Computed values

compound  symmetry  case  functional  remark  result
PrNiIn  P-62m  (11-21)-oriented surface  RPBE  on the PrNi side of (11−21), S next to Pr, H to Ni and Pr  barrier to splitting adsorbed H2S in RPBE 0.03 eV; transition-state energy for splitting H2S in RPBE -0.30 eV
Pd7In  I4/mmm  (114)-oriented surface  RPBE  on (114), next to Pd  barrier to splitting adsorbed H2S in RPBE 0.20 eV; transition-state energy for splitting H2S in RPBE -0.194 eV; energy of H2S's fragments side by side in RPBE -1.02 eV
La2Pd4GaGe3  P-4m2  (112)-oriented surface  RPBE  on (112), S next to La, H to La and Pd  barrier to splitting adsorbed H2S in RPBE 0.17 eV; transition-state energy for splitting H2S in RPBE -0.162 eV